crystal  symmetry  theory  density of electronic states g(E) within roughly 0.4 eV on either side of the Fermi level [states/eV per atom]
AlIn5N2As3Sb  P1  PBE  0.113
tungsten dioxide (WO2)  #70  r2SCAN  0.275